Calculated properties

amorphous SiO2 with 4.1 OH per nm², band of the antisymmetric Si-O stretch of O bonded to two Si (one mode per cell) at the reacting site after the step O-H* + SiMe3(OEt) → O-SiMe2(OEt)* + CH4, 1.5 nm² cell by r²SCAN+rVV10 (remark: one small patch, and a learned potential made the glass; the product may have lower forms) → mean length of the stretching bonds 1.619 Å, Cartesian force constant between the bond's two atoms (along the bond) 26.0 eV/Å²